Computed values

| compound | space group | case | theory | remark | result |
|---|---|---|---|---|---|
| 6H-silicon carbide | - | input structure: variant 2 in space group P63mc | DFT (PBEsol) | - | energy relative to the P63mc (form 1) phase 0.18 meV per atom |
| C1 Hf2 P1 Zr1 | R3m | - | PET-MAD-S 1.6 (machine-learned potential) | without LO-TO splitting | top zone-centre optical mode 506 cm-1 |